Within r²SCAN, LaMg2Zn2In2 (R-3m) is found to have a reflectance at a wavelength of 450 nm of 56 %, a reflectance at a wavelength of 550 nm of 60 %, a reflectance at a wavelength of 633 nm of 59 % and a reflectance at a wavelength of 650 nm of 59 %.

Within r²SCAN+rVV10, Tm2Te5 (Cmcm) is found to have a reflectance at a wavelength of 450 nm of 30 %, a reflectance at a wavelength of 550 nm of 34 %, a reflectance at a wavelength of 633 nm of 56 % and a reflectance at a wavelength of 650 nm of 58 %.

Within r²SCAN, BaNi2Si2 (P4/nmm) is found to have a reflectance at a wavelength of 450 nm of 41 %, a reflectance at a wavelength of 550 nm of 49 %, a reflectance at a wavelength of 633 nm of 52 % and a reflectance at a wavelength of 650 nm of 52 %.

Fe2RhCu (I4/mmm) was studied in r²SCAN, where its reflectance at a wavelength of 450 nm equals 57 %, its reflectance at a wavelength of 550 nm equals 58 %, its reflectance at a wavelength of 633 nm equals 62 % and its reflectance at a wavelength of 650 nm equals 62 %.

Pd2AuAs (Cmcm) was studied in r²SCAN, where its reflectance at a wavelength of 450 nm equals 46 %, its reflectance at a wavelength of 550 nm equals 54 %, its reflectance at a wavelength of 633 nm equals 59 % and its reflectance at a wavelength of 650 nm equals 59 %.

CaMg4Pt2 (P4_2/mnm) was studied in r²SCAN, where its reflectance at a wavelength of 450 nm equals 60 %, its reflectance at a wavelength of 550 nm equals 69 %, its reflectance at a wavelength of 633 nm equals 69 % and its reflectance at a wavelength of 650 nm equals 69 %.

Within r²SCAN, Gd3CCl3 (I4_132) is found to have a reflectance at a wavelength of 450 nm of 19 %, a reflectance at a wavelength of 550 nm of 19 %, a reflectance at a wavelength of 633 nm of 21 % and a reflectance at a wavelength of 650 nm of 23 %.

YRhAl2 (Cmcm) was studied in r²SCAN, where its reflectance at a wavelength of 450 nm equals 47 %, its reflectance at a wavelength of 550 nm equals 53 %, its reflectance at a wavelength of 633 nm equals 58 % and its reflectance at a wavelength of 650 nm equals 59 %.

BaPtGe (P2_13) was studied in r²SCAN, where its reflectance at a wavelength of 450 nm equals 46 %, its reflectance at a wavelength of 550 nm equals 45 %, its reflectance at a wavelength of 633 nm equals 41 % and its reflectance at a wavelength of 650 nm equals 41 %.

Within r²SCAN, Ca5Au5Zn2 (C2/m) is found to have a reflectance at a wavelength of 450 nm of 55 %, a reflectance at a wavelength of 550 nm of 58 %, a reflectance at a wavelength of 633 nm of 64 % and a reflectance at a wavelength of 650 nm of 66 %.

Within r²SCAN+rVV10, AgTeSe (R3m) is found to have a reflectance at a wavelength of 450 nm of 26 %, a reflectance at a wavelength of 550 nm of 30 %, a reflectance at a wavelength of 633 nm of 39 % and a reflectance at a wavelength of 650 nm of 41 %.

Sc3Zn2Al2 (C2/m) was studied in r²SCAN, where its reflectance at a wavelength of 450 nm equals 54 %, its reflectance at a wavelength of 550 nm equals 52 %, its reflectance at a wavelength of 633 nm equals 55 % and its reflectance at a wavelength of 650 nm equals 55 %.

Within r²SCAN, Sc3ZrC2Sb2 (P3m1) is found to have a reflectance at a wavelength of 450 nm of 47 %, a reflectance at a wavelength of 550 nm of 49 %, a reflectance at a wavelength of 633 nm of 56 % and a reflectance at a wavelength of 650 nm of 57 %.

Within r²SCAN, La4Cu2Sn5 (C2/m) is found to have a reflectance at a wavelength of 450 nm of 50 %, a reflectance at a wavelength of 550 nm of 54 %, a reflectance at a wavelength of 633 nm of 53 % and a reflectance at a wavelength of 650 nm of 53 %.

Sc2NiPt2Zn (Ibam) was studied in r²SCAN, where its reflectance at a wavelength of 450 nm equals 56 %, its reflectance at a wavelength of 550 nm equals 59 %, its reflectance at a wavelength of 633 nm equals 59 % and its reflectance at a wavelength of 650 nm equals 59 %.

Within r²SCAN, Y4SnC2Bi (P-6m2) is found to have a reflectance at a wavelength of 450 nm of 44 %, a reflectance at a wavelength of 550 nm of 52 %, a reflectance at a wavelength of 633 nm of 55 % and a reflectance at a wavelength of 650 nm of 54 %.

Within r²SCAN, CoIr2 (I4/mmm) is found to have a reflectance at a wavelength of 450 nm of 71 %, a reflectance at a wavelength of 550 nm of 74 %, a reflectance at a wavelength of 633 nm of 75 % and a reflectance at a wavelength of 650 nm of 75 %.

YNi3ZnAl (P2/m) was studied in r²SCAN, where its reflectance at a wavelength of 450 nm equals 51 %, its reflectance at a wavelength of 550 nm equals 59 %, its reflectance at a wavelength of 633 nm equals 60 % and its reflectance at a wavelength of 650 nm equals 60 %.

Within r²SCAN, Ti3CTe3 (P21/m) is found to have a reflectance at a wavelength of 450 nm of 39 %, a reflectance at a wavelength of 550 nm of 38 %, a reflectance at a wavelength of 633 nm of 43 % and a reflectance at a wavelength of 650 nm of 44 %.

Within r²SCAN+rVV10, GaSnBi2 (P4/mmm) is found to have a reflectance at a wavelength of 450 nm of 77 %, a reflectance at a wavelength of 550 nm of 77 %, a reflectance at a wavelength of 633 nm of 77 % and a reflectance at a wavelength of 650 nm of 77 %.

ordered BaSn0.5Ge0.5 (P2_1/m) was studied in r²SCAN, where its reflectance at a wavelength of 450 nm equals 46 %, its reflectance at a wavelength of 550 nm equals 41 %, its reflectance at a wavelength of 633 nm equals 42 % and its reflectance at a wavelength of 650 nm equals 41 %.

Within r²SCAN, Zr4As3P (R-3m) is found to have a reflectance at a wavelength of 450 nm of 42 %, a reflectance at a wavelength of 550 nm of 40 %, a reflectance at a wavelength of 633 nm of 40 % and a reflectance at a wavelength of 650 nm of 41 %.

Within r²SCAN, Mg2Sb (P4/nmm) is found to have a reflectance at a wavelength of 450 nm of 49 %, a reflectance at a wavelength of 550 nm of 44 %, a reflectance at a wavelength of 633 nm of 44 % and a reflectance at a wavelength of 650 nm of 42 %.

Within r²SCAN, SrMgZnIn2 (I4mm) is found to have a reflectance at a wavelength of 450 nm of 62 %, a reflectance at a wavelength of 550 nm of 60 %, a reflectance at a wavelength of 633 nm of 58 % and a reflectance at a wavelength of 650 nm of 60 %.